Q: What does mTASK give for ordered MgSe0.5Te0.5 (I-42d) (+2.4% (001) biaxial strain, out-of-plane dimension fixed)?
A: The computed band gap is 5.03 eV.

Q: What does HSE06 give for HgP2 (C2/m)?
A: The computed band gap is 0.00 eV.